{"compound": "Co4RhGa8", "space_group": "P4/mmm", "system": "(101) surface", "method": "r²SCAN", "specific surface energy [J/m^2]": 1.3}
{"compound": "FeI3", "space_group": "Fd-3m", "method": "r²SCAN+U+rVV10, by a search for non-collinear orders", "M_tot (noncollinear) [μB per formula unit]": 0.00}
{"compound": "BiSc2AlTe5", "space_group": "P21/m", "system": "no spin", "method": "r²SCAN+rVV10", "ΔHf [eV/atom]": -0.9}
{"compound": "Nb4Fe5Ge3", "space_group": "C2/m", "method": "r²SCAN", "theoretical density [g/cm3]": 8.49, "energy relative to competing phases [meV per atom]": 59, "cohesive energy [eV/atom]": 5.32, "total DOS at the Fermi energy [per eV per atom]": 0.63}
{"compound": "CaHgPoTe", "space_group": "R3m", "system": "nonmagnetic calculation", "method": "r²SCAN+rVV10", "ΔHf [eV/atom]": -0.8}
{"compound": "In2TeSe", "space_group": "Cm", "method": "HSE06", "calculated energy gap [eV]": 1.0}
{"compound": "Ca2CuTaO6(011) slab", "space_group": "P21/c", "method": "r²SCAN", "specific surface energy [J/m^2]": 1.4}
{"compound": "NiPdB", "space_group": "Pmn21", "method": "r²SCAN", "average volume per atom [Å^3/atom]": 11}
{"compound": "MnHfN2", "space_group": "I41/amd", "method": "r²SCAN+U", "calculated energy gap [eV]": 0.9}
{"compound": "VWS8", "space_group": "P1", "method": "r²SCAN+D4", "calculated energy gap [eV]": 0.1}
{"compound": "CsFeO2", "space_group": "Ima2", "method": "the RPA on the spins' coupling (on r²SCAN+U's orbitals)", "energy of antiparallel relative to parallel spins in the random phase approximation [meV per magnetic atom]": -345}
{"compound": "Cu2ScAlCr8S16", "space_group": "P-4m2", "method": "r²SCAN", "incompressibility [GPa]": 95}
{"compound": "ThMg2CrC2N2", "space_group": "P63/mmc", "method": "PBEsol", "ΔHf [eV/atom]": -0.5}
{"compound": "Cu2VO5", "space_group": "Pnma", "method": "r²SCAN", "average volume per atom [Å^3/atom]": 12}
{"compound": "Li3In3Sn5", "space_group": "P-43m", "method": "r²SCAN+rVV10", "theoretical density [g/cm3]": 5.37, "energy relative to competing phases [meV per atom]": 10, "cohesive energy [eV/atom]": 2.95, "total DOS at the Fermi energy [per eV per atom]": 0.04}
{"compound": "Zr2AlSb2", "space_group": "P1", "method": "r²SCAN+rVV10", "remark": "the magnetic order is undecided", "largest site-resolved magnetic moment [Bohr magnetons]": 0.08, "net magnetization [T]": 0.00, "absolute value of the spin polarization at EF [%]": 2}